DFT results

crystal & symmetry & case & method & remark & result \\
\hline
amorphous Al$_2$O$_3$ with 7.2 OH groups/nm² & - & surface O atom (bonded to H, and to C of the adsorbate; donating an H bond to O; 1.1 Å below the adsorbate-free surface's top heavy atom) beside reacted HCHO (turned into CH3O2 (with OH from the slab, on Al)), coverage 0.90 per nm² & r2SCAN on r2SCAN+rVV10 geometries & one small patch, and a learned potential made the glass; the surface is metastable, as it has a lower form; other products may be lower & Bader charge of O (ground state) -1.23 e; Bader charge of O (with the core hole, counting its charge) -0.75 e \\
polar Pca2₁ phase of Hf$_{0.5}$Zr$_{0.5}$O$_2$ with 6.25 cat.% Sc and compensating vacancies on 1.56% of O sites & - & (001) film at -3% biaxial strain, one quasi-random Hf15Zr15Sc2O63 cell, single domain, axis 1 the long one and 3 along the polarization as counted from fluorite & DFT-LDA & not checked against measurements & elastic constant C44 84 GPa; elastic constant C55 101 GPa; elastic constant C66 144 GPa \\
atomic H adsorbed on Al/Sc-terminated Al3Sc(111) precovered with 6.9 H per nm² & - & 2.03 nm² cell & RPBE//rev-vdW-DF2 & the same calculation in rev-vdW-DF2 missed its lab check on clean surfaces; the search may have missed a lower arrangement of the layer; the clean surface's cell may differ in width & change in adsorption energy from the clean surface (positive if weaker) 0.25 eV \\
O-precovered Ru(0001) (0.25 ML, hcp sites, 2×2) & - & C atom (bonded to 2 N, and to O of the surface) of intact adsorbed 1,3-dimethylimidazol-2-ylidene, coverage 0.99 per nm² & RPBE ΔSCF on r2SCAN+rVV10 geometries & not checked against measurements; a bond of the surface opens & core-level C 1s binding-energy shift (relative to C bonded to 2 N in gaseous IMe, after adding the adsorbate-free surface's work function) 2.73 eV \\
one Bi atom on free-standing monolayer 1H-MoS2 with a vacancy of one Mo and three of its S neighbours (cut from the upper face) & - & where it lands from above, in a periodic sheet of 77 atoms & HSE06+rVV10 on r2SCAN+rVV10 geometries & - & highest filled level relative to the vacuum (on the atom's side) -5.90 eV; lowest empty level relative to the vacuum (on the atom's side) -4.96 eV \\
hydrogen interstitial (H_i) in a-In-Ga-Zn-O with In:Ga:Zn = 4:1:1 & - & Fermi level at the conduction band minimum, against ½H2 & HISS & a learned potential made the glass; not checked against measurements & standard deviation over samples of the formation energy at the most stable site (charge +1) 0.30 eV; standard deviation over samples of the formation energy at the most stable site (charge -1, counting only the hydride at -1) 0.20 eV \\
hydroxylated monoclinic HfO2(-111), with 2.3 terminal OH and 2.3 bridging OH per nm² & - & C atom (in C6H16HfN2; bonded to 2 H, N and C; C-N 1.49 Å, C-C 1.53 Å) of the adsorbed product of the step O-H* + O-Hf(NEtMe)3* → (O)2Hf(NEtMe)2* + HNEtMe (earlier: Hf(NEtMe)4 binds at O-H and loses NEtMe as HNEtMe), coverage 0.76 per nm² & r2SCAN+rVV10 & the product may have lower forms & shortest bond length C-H 1.09 Å; longest bond length C-H 1.10 Å; height above the adsorbate-free surface's top heavy atom 1.3 Å \\
polar Pca2₁ phase of ZrO$_2$ with 6.25 cat.% C & - & stress-free, one quasi-random Zr30C2O64 cell, single domain, axis 1 the long one and 3 along the polarization as counted from fluorite & r2SCAN+rVV10 & not checked against measurements & elastic constant C11 338 GPa; elastic constant C22 353 GPa; elastic constant C33 365 GPa; elastic constant C23 123 GPa; elastic constant C13 111 GPa; elastic constant C12 128 GPa \\
oxygen interstitial defect in a-In-Ga-O, In/Ga = 1/5 & - & at a site where it rests at charge 0 as a peroxide ion, with O bonded to Ga at 1.88 Å, Ga at 1.96 Å, and O bonded to Ga at 1.87 Å, Fermi level at the conduction band minimum, against ½O2 & DD-PBE0 & a learned potential made the glass; not checked against measurements, and a related check on crystals missed; a single hole may be bound too weakly; one site in one model & formation energy (charge -1) -0.08 eV \\
amorphous SiO$_2$ with 4.1 OH/nm² & - & reaction MoOF4 → MoOF3* + F* at a full inhibitor layer of (dimethylamino)trimethylsilane (bound by SiMe3(NMe2) + H* → SiC3H9* + C2H7N; 2.8 per nm²), 1.45 nm² cell, gas at 10 Pa & transition-state theory on rev-vdW-DF2//r2SCAN+rVV10 & not checked against measurements; a product has no bond to the surface, and might desorb; an unconfirmed saddle; one patch of a glass that a learned potential made; the product can fall back, so it assumes a further step that takes 1 s; the slab has a lower form; with estimated vibrations & log10 of the net rate per site in s⁻¹, ignoring competing reactions (250 °C) -10.8; log10 of the net rate per site in s⁻¹, ignoring competing reactions (400 °C) -10.9; log10 of the net rate per site in s⁻¹, ignoring competing reactions (550 °C) -11.5 \\
first intermediate in the aqueous cleavage of the Si-N bond of SiH(NH2)2-NHSiH3 (a cluster model of hydrogen-rich nitride or polysilazane) by H3PO4 & - & 3 further explicit waters, etchant at 1 mol/L, associative path; at this point: adduct & B3LYP-D4/C-PCM & - & Si-N distance (bond to the leaving group) 1.732 Å; Si-O distance (new bond) 1.815 Å; angle between the new bond and the bond to the leaving group 90 degrees \\
electron-impact fragmentation of TiCl(NH$_3$) gas into the anion TiCl⁻ and the cation NH$_3$⁺ & - & - & PBE0-D3(BJ)//ωB97X-D3(BJ) & not checked against measurements; a ground state's spin is unsure & thermochemical threshold energy at 0 K 10.15 eV \\
diamond cubic Si & Fd-3m & interstitial Ag, charge +1 & r2SCAN meta-GGA & - & on-site force constant of Ag (in any direction) 5.5 eV/Å² \\
clean GaAs(110) surface & - & surface Ga atom (bonded to 3 As, and to Cl of the adsorbate; 0.2 Å below the adsorbate-free surface's top heavy atom) beside reacted SiCl4 (split into Cl3Si (on As) and Cl (on Ga)), coverage 0.74 per nm² & PBEsol ΔSCF on r2SCAN+rVV10 geometries & its lab check passed, but had no case like this; other products may be lower & core-level Ga 2p3/2 binding-energy shift (relative to the substrate's own line) 0.17 eV \\
CH$_3$CO dissociation to CH$_3$C + O on Rh(111) with 6.0 preadsorbed CH$_3$C per nm² & - & 1.01 nm² cell & RPBE//rev-vdW-DF2 & - & activation barrier from the adsorbed reactant 1.91 eV; reverse activation barrier from the separately adsorbed products 1.75 eV; energy of the transition state less that on the clean surface, both relative to the gas 1.08 eV \\
Br⁻ formation from gaseous SnClBr by electron-induced ion-pair dissociation, leaving SnCl⁺ & - & - & ωB97M-V//ωB97X-D3(BJ) & not checked against measurements & thermochemical threshold energy at 0 K 7.20 eV \\
palladium at the coincidence interface joining Cu(111) to bcc Ta(110) & - & one solute atom per 0.78 nm², matched at 14:10 surface cells, rotated by 10.2°, Ta strained by 3.1% and -2.7% & DFT (PBEsol) & the same calculation in r2SCAN missed its lab check; an idealized interface, with no sites tried inside the Ta; the conductor would break within itself first & Rice-Wang change in the work of separation per solute atom (negative if embrittling) (solute on the Ta fracture surface) -0.17 eV \\
AlHF$_2$ on the (110) surface of tungsten & - & - & rev-vdW-DF2 & - & shortest bond from adsorbate Al to surface W 2.68 Å; shortest bond from adsorbate F to surface W 2.24 Å; shortest bond from adsorbate H to surface W 1.84 Å; longest Al-F bond length within the adsorbate 1.78 Å; Al-H bond length within the adsorbate 1.83 Å \\
oxygen interstitial defect in a-In-Ga-O, In/Ga = 1/2 & - & at a site where it rests at charge 0 as a peroxide ion, with O bonded to Ga at 1.90 Å, Ga at 1.97 Å, and O bonded to In at 2.15 Å, In at 2.26 Å & HISS & a learned potential made the glass; not checked against measurements, and a related check on crystals missed; one site in one model & transition level below conduction band (0/-2) 1.59 eV; transition level above valence band (0/-2) 2.36 eV \\
reactant-complex minimum on the gas-phase potential energy surface for the oxidative addition Ru(CO)$_3$ + H$_2$O → RuH(OH)(CO)$_3$ & - & singlet & ωB97X-D3(BJ) & - & entropy at 298 K and 1 bar relative to the separated reactants -139.1 J/(mol K); total Hirshfeld charge on the first reactant's atoms -0.21 e \\
reaction AsOF(g) + e⁻ → AsO⁻(g) + F(g) & - & - & B2GP-PLYP-D3(BJ)//ωB97X-D3(BJ) & not checked against measurements & thermochemical threshold energy at 0 K 3.54 eV \\
polar Pca2₁ phase of ZrO$_2$ with 3.12 cat.% Ba and compensating vacancies on 1.56% of O sites & - & (111) film at -3% biaxial strain, one quasi-random Zr31BaO63 cell, uniform polarization reversal with oxygen crossing the cation planes, through Pbcm & r2SCAN meta-GGA & not checked against measurements & switching barrier 106.7 meV per formula unit; energy of the reversed state relative to the start, with the dopants left in place -8.6 meV per formula unit; spontaneous polarization (half the charge switched along c) 61.7 μC/cm² \\
adsorbed Ru(CH3)Cl3 + adsorbed H → adsorbed RuCl3 + adsorbed CH4 on Al-terminated RuAl(100) & - & - & rev-vdW-DF2 & this method missed its lab check & activation barrier from the separately adsorbed reactants 0.71 eV \\
thermal ALD of NiSi on Ni/Si-terminated NiSi(111) from Ni(dmap)2, then Si2H6 & - & doses: 10 Pa for 2 s then 100 Pa for 10 s, with 5 s purges, dmap: 1-dimethylamino-2-propoxide & a mean-field microkinetic model on optB88-vdW//rev-vdW-DF2 (worse than guessing on published processes) & this model missed its lab check; the precursor already loosens a ligand as it lands; the model has no sink for the precursor's carbon, so any that stays limits growth; saturation is unsure, as dense layers rebuild the surface; no growth of NiSi, with solid SiO2 favoured; that may be false, as this functional puts deposition too far uphill & net Ni growth per cycle (100 °C) 0.00 atoms/nm²; net Si growth per cycle (100 °C) 0.00 atoms/nm²; net Ni growth per cycle (300 °C) 0.00 atoms/nm²; net Si growth per cycle (300 °C) 0.00 atoms/nm²; net Ni growth per cycle (400 °C) 0.00 atoms/nm²; net Si growth per cycle (400 °C) 0.00 atoms/nm² \\
Ni$_3$Si & #221 & V_Si–B complex & r2SCAN+rVV10 on rescaled r2SCAN geometries & not checked against measurements & log10 of the vacancies per host atom needed to trap half of the B (100 °C) -35.4; log10 of the vacancies per host atom needed to trap half of the B (400 °C) -20.9; log10 of the vacancies per host atom needed to trap half of the B (800 °C) -14.2 \\
C$_2$H$_5$ adlayer on the Al-terminated Al$_3$Ta(110) surface & - & 1.4 nm² cell & r2SCAN+rVV10//rev-vdW-DF2 & not checked against measurements & mean formation energy per adsorbate (0.7 per nm², against CH4(g) and H2(g)) 1.18 eV; mean formation energy per adsorbate (2.2 per nm², against CH4(g) and H2(g)) 1.21 eV; mean formation energy per adsorbate (2.9 per nm², against CH4(g) and H2(g)) 1.22 eV; mean formation energy per adsorbate (4.3 per nm², against CH4(g) and H2(g)) 1.26 eV; mean formation energy per adsorbate (5.0 per nm², against CH4(g) and H2(g)) 1.30 eV; mean formation energy per adsorbate (5.7 per nm², against CH4(g) and H2(g)) 1.36 eV \\
Ge(111):H & - & reaction SiH4(g) + H* → SiH3* + H2(g) (exchange with a surface group; the molecule's Si atom gives one of its own H atoms to the leaving group, and takes the surface's) at a surface Ge atom, 1.25 nm² cell & ωB97M-V//r2SCAN+rVV10 with a CCSD(T) cluster correction & not checked against measurements & activation barrier (from the adsorbed state) 2.57 eV; transition-state energy (relative to the separated reactants) 2.39 eV; reverse barrier (from the adsorbed products) 2.73 eV; overall barrier (largest rise from any state to a later one, desorption included) 2.57 eV \\
ruthenium interstitial in amorphous La$_2$Si$_2$O$_7$ & - & charge 0, mean over cells' lowest sites & r2SCAN meta-GGA & a learned potential made the glass & Bader charge of Ru 0.20 e; net spin moment 1 μB \\
the reaction Mo(C2H5)Cp2Cl* → Mo(C2H4)Cp2Cl* + H* on Mo(110) & - & - & harmonic transition-state theory on optB88-vdW//rev-vdW-DF2 & the same calculation in rev-vdW-DF2 missed its lab check on barriers; the barrier may be far too high, as the path may not begin at the reactant's lowest pose; only an estimate, as no saddle converged & log10 of the forward rate constant in s⁻¹ (200 °C) 8.7; log10 of the forward rate constant in s⁻¹ (300 °C) 9.4; log10 of the forward rate constant in s⁻¹ (400 °C) 10.0 \\
gas-phase reaction TaCl5(NH2Me) → TaCl5 + MeNH2 & - & - & PBE0-D3(BJ) & not checked against measurements & bond dissociation enthalpy at 298 K 126.0 kJ/mol; reaction entropy at 298 K and 1 bar 159 J/(mol K) \\
SiH$_3$Cl(ads) → SiH$_3$(ads) + Cl(ads) on Si-terminated C54-phase TiSi$_2$(111) & - & - & r2SCAN+rVV10//rev-vdW-DF2 & not checked against measurements; a pose with a barely broken bond is lower & reaction energy (each species adsorbed separately) -0.40 eV \\
N$_2$* -> 2 N* on Si-terminated TaSi$_2$(10$\bar{1}$2) & - & - & harmonic transition-state theory on optB88-vdW//rev-vdW-DF2 & the same calculation in rev-vdW-DF2 missed its lab check on barriers; the surface itself rearranges & log10 of the backward rate constant in s⁻¹ (300 °C, per site at unit coverages) -17.1 \\